First-principles data

Compound	System	Functional	Distortion energy of the surface on adsorption [eV]	Deformation energy of the adsorbate [eV]	Interaction energy of the deformed adsorbate and surface [eV]	E_ads,nl (nonlocal dispersion part of the adsorption energy) [eV]	ZPE change on adsorption [eV]	top harmonic vibrational wavenumber of the adsorbate [cm⁻¹]
SiCl3 adsorbed on hydroxylated α-cristobalite SiO2(101) with 4.9 single Si–OH groups per nm²	adsorbed as the whole molecule, 0.61 per square nanometre	r2SCAN+rVV10	0.08	0.02	-0.58	-0.26	0.01	576